{"compound": "titanium nitride (TiN)", "space_group": "Fm-3m", "system": "S_i diffusion, resting state: S_N + kicked-out N", "method": "r2SCAN+rVV10 on rescaled r2SCAN geometries", "remark": "not checked against measurements; the small cell strains the interstitial, raising its energy; the small cell strains the saddle, raising its energy", "classical energy barrier to three-dimensional migration (no ZPE) [eV]": 2.96, "ZPE-corrected 3D migration barrier (ZPE from r2SCAN) [eV]": 2.94}
{"compound": "gas-phase ion-pair formation e⁻ + SeCl(OMe) → Se(OMe)⁺ + Cl⁻ + e⁻", "method": "ωB97M-V//ωB97X-D3(BJ)", "remark": "not checked against measurements", "thermodynamic threshold energy at 0 K [eV]": 7.79}
{"compound": "the gas-phase dissociative electron attachment e⁻ + IrCl → Ir⁻ + Cl", "method": "CCSD(T)//ωB97X-D3(BJ)", "remark": "not checked against measurements; includes a large, rough spin-orbit shift", "thermodynamic threshold energy at 0 K [eV]": 1.80}
{"compound": "amorphous In-Ga-Zn oxide (In:Ga:Zn = 2:2:1)", "system": "In atom (bonded to 5 O at 2.10 to 2.23 Å), defect-free, quenched sample 5", "method": "r2SCAN with semicore states", "remark": "such values missed their lab check, which had only other elements; a learned potential made the glass; the sign means little, as η is near 1", "C_Q(¹¹⁵In) [MHz]": -222}
{"compound": "amorphous hydrogenated silicon carbonitride (a-SiCN:H) containing 39 at.% hydrogen (Si36N22C28H54 model)", "system": "reaction Si-CH3 + HBr → Si-Br + CH4 of one molecule with one Si-CH3 bond, 1.88 Å bond selected for a low-energy activated complex, first shell of 1 N and 3 C for the attacked Si, 3 H and 1 Si for the leaving C, Si–C–neighbor angles 106°, 112°, 116°", "method": "r2SCAN+rVV10", "remark": "the glass is a bond-switching model", "theoretical HOMO–LUMO gap at Γ of the initial molecule-free cell [eV]": 3.89, "theoretical band gap E_g of the simulation cell (Γ point, pre-reactive complex) [eV]": 3.85, "theoretical Γ-point band gap of the cell at the transition state [eV]": 3.88, "theoretical E_g (supercell, Γ, product state) [eV]": 3.86}
{"compound": "SiO2 with an amorphous structure", "system": "one NH3 molecule, at the bottleneck of one simulation cell, within a ring of 9 Si and 9 O, centered 2.17 Å from the nearest atom of the unperturbed glass, shortest contact H···O 2.05 Å", "method": "transition-state theory on r2SCAN+rVV10", "remark": "not checked against measurements; a learned potential made the glass; may hold only below about 10^3 Pa; uncertain by an order of magnitude or more; a real film may be far more permeable", "log10 of that cell's dilute-gas permeability in mol/(m s Pa) at 25 °C": -21.0}
{"compound": "the reaction CH3CH2C(O)CHCHC* → CH3CHC(O)CHCHC* + H* on Rh(211)", "method": "RPBE//rev-vdW-DF2", "remark": "not checked against measurements", "ΔE_rxn (species adsorbed separately) [eV]": -0.02}
{"compound": "glassy InGaZnO4", "system": "Zn atom (neighbours O at 1.93, 1.95, 1.98 and 2.03 Å; H at 1.80 Å; nearest metal Ga at 2.74 Å; 1.8 Å from the defect) at interstitial H (charge 0; as H on metal; nearest metals Zn at 1.8 Å, Ga at 2.5 Å, Ga at 2.6 Å, Ga at 2.8 Å and Zn at 2.9 Å)", "method": "LAK on r2SCAN geometries", "remark": "a learned potential made the glass; the structure isn't a minimum in HSE06; the isotropic part lacks core polarization; this form is never the stable one in HSE06", "isotropic part of the ⁶⁷Zn hyperfine interaction [MHz]": -49.4, "⁶⁷Zn hyperfine principal value (smallest in magnitude) [MHz]": -31.8, "intermediate-magnitude principal value of the ⁶⁷Zn hyperfine tensor [MHz]": -51.4, "largest-magnitude principal component of the zinc-67 hyperfine interaction [MHz]": -65.0}
{"compound": "crystalline ScF3", "space_group": "Pm-3m", "system": "etch reaction ScF3(s) + 2 Hacac(g) → ScF(acac)2(g) + 2 HF(g)", "method": "rev-vdW-DF2//r2SCAN+rVV10", "remark": "only r2SCAN+rVV10 has a lab check's verdict", "overall reaction energy per removed atom [eV]": 2.28}
{"compound": "intermetallic Cu3Al", "space_group": "Pmmn", "system": "Cl at the Cu position, the 4e Cu site, with the a axis shorter than b", "method": "r²SCAN", "remark": "not checked against measurements", "formation energy relative to the most stable Cl site in the extreme Cu-rich limit, where a native defect has zero formation energy [eV]": 0.57, "formation energy relative to the most stable Cl site in the extreme Al-rich limit, where a native defect has zero formation energy [eV]": 0.00, "defect formation energy relative to the lowest-energy Cl site, with chemical potentials halfway between their extremes [eV]": 0.20}
{"compound": "amorphous In-Zn oxide (In:Zn = 1:2)", "system": "O atom (bonded to 3 In and 1 Zn; 3.30 Å from the defect) at an O vacancy holding two H (charge +2; as one H on metal and a hydroxyl; the missing O was bonded to 2 In and 2 Zn; nearest metals Zn at 1.9 Å, In at 2.0 Å, In at 2.3 Å, Zn at 3.0 Å and Zn at 3.5 Å)", "method": "LAK on r2SCAN geometries", "remark": "such values missed their lab check; a learned potential made the glass", "¹⁷O NMR quadrupolar coupling parameter C_Q [MHz]": 2.34}
{"compound": "adsorbate-free Si(001)-(2x1)", "system": "band of the Si-H stretch of SiH2 bonded to Cl and Si (2 modes per cell) at the reacting site after the step SiH3Cl(g) → SiH2Cl* + H* (at the two atoms of one dimer (bare Si and bare Si)), cell covering 2.4 square nanometres", "method": "rev-vdW-DF2", "remark": "not checked against measurements; the product may have lower forms", "per-cell infrared absorption intensity for light polarized normal to the surface [km/mol]": 25}